Computed values

HSE06 gives a substitutional N impurity at the O site in wurtzite ZnO (on 1 of 18 sublattice sites) a theoretical largest gap near EF of 1.790 eV, a theoretical energy of the lowest unoccupied state relative to the highest occupied state of 0.000 eV, a net μ_spin per cell of 1 μB and a highest spin magnetic moment among all atomic sites of 0.426 μB. When undoped ZnO (P63mc) is measured, the band gap is 3.2 eV (bulk).
r²SCAN gives B substituting for Si (next to 1 Si and 3 Sn) in Si2GeSn [P3m1] (1 in 18) (remark: doubtful: it includes the strain energy of another functional's geometry) a substitution energy E_sub of 0.37 eV.
GGA-PBE predicts that a neutral Cu antisite on the Al site in Ag2CuAl2 [Immm] (supercell size: 35 atoms) has a density of electronic states g(E) within roughly 0.4 eV on either side of the Fermi level of 0.302 states/eV per atom.
r²SCAN predicts that L10 PdAu [P4/mmm] (remark: doubtful) has a density of electronic states g(E) within roughly 0.4 eV on either side of the Fermi level of 0.623 states/eV per atom.
GGA-PBE predicts that a Sb4Te3Se3(010) slab [Cm] (8.3 Å slab) has a theoretical band gap of 0.71 eV. In experiments on bulk Sb2Se1.5Te1.5 (alloy), the optical gap is 0.09 eV (optical properties).
GGA-PBEsol gives a neutral C vacancy (next to 6 Ta) in TiTaAlC [P-3m1] (32-atom cell, from the pure elements) an energy of formation of 2.74 eV.
HSE06 predicts that InAl3O6 [R3] has a theoretical largest gap near EF of 5.489 eV and a theoretical energy of the lowest unoccupied state relative to the highest occupied state of 5.489 eV.
GGA-PBEsol gives a CuAuSn(001) slab [I4/mmm] (6.4 Å slab) an E_vac − EF of 4.48 eV.